First-principles data

HSE06 predicts that ordered Ag₂Te₀.₂₅Se₀.₇₅ (P1) (remark: doubtful: it includes the strain energy of another functional's geometry) has a formation energy referenced to the P212121 phases of Ag₂Te and Ag₂Se of 3.191 meV atom⁻¹.